Simulation summary

With DFT-r2SCAN, we obtain for the (110) surface plane of Y2RhPd (space group Fm-3m) (t_film = 7.3 Å) a work function of 3.5 eV. Calculations on the (010) surface of Al2BAs3 (space group Imm2) (11.4 Å film) with HSE12 (remark: doubtful: it includes the strain energy of another functional's geometry) yield a γ_surf of 1.1 J/m^2. Calculations on Co2In3 (space group P-3m1) with DFT-r2SCAN yield a magnetization M of 0.4 μB per atom. Calculations on the neutral copper self-interstitial in BaAg2CuF8 (space group I-4) (calculated in a cell of 24 atoms) with DFT-HSE06 yield a DOS within ~0.4 eV of EF of 0.006 states/eV per atom, a net μ_spin per cell of 1 μ_B and a max. atomic spin moment ms of 0.831 μ_B.